Simulation summary

Mg$_{2}$Hg$_{2}$ZnSe$_{5}$ (space group R3m) | PBEsol | bulk modulus B$_{0}$ 51 GPa